Simulation summary

With harmonic transition-state theory on RPBE//rev-vdW-DF2, we obtain for the N-transfer step from adsorbed NH2N to the Mo(111) surface, NH2N* → NH2* + N* a decadic logarithm of the forward rate coefficient in s⁻¹ at 200 °C of 11.3, a decadic logarithm of the forward rate coefficient in s⁻¹ at 300 °C of 11.6 and a decadic logarithm of the forward rate coefficient in s⁻¹ at 400 °C of 11.9.
Calculations on a slab model of the antipolar orthorhombic Pbca Hf0.5Zr0.5O2 (010) surface (free-standing, 6 cation layers) (+1.5% equibiaxial strain, adsorbate-free, plane-by-plane Hf/Zr alternation, hkl relative to a 10.0 × 5.2 × 5.1 Å cell) with one-shot HSE06 on r²SCAN+rVV10 orbitals and geometries (remark: this method missed its lab check; the k-mesh can miss a band edge) yield a bulk-referenced ionization potential on the side with the higher vacuum level of 9.67 eV and a depth of the bulk valence band maximum below the lower of the two surface vacuum levels of 9.63 eV.
With ωB97M-V//ωB97X-D3(BJ), we obtain for the reaction Te(NCO)2(g) + e⁻ → Te(NCO)(g) + NCO⁻(g) (remark: not checked against measurements) a thermodynamic threshold energy at 0 K of -1.03 eV.
With r²SCAN+rVV10, we obtain for fluorinated bixbyite In2O3(111), with 3.4 bridging F per nm², after replacing 1.7 O per nm² by 2 F each (lateral cell area of 1.78 nm²) a surface-modification-induced change in vacuum level relative to the electrostatic potential at the slab center of 0.23 eV.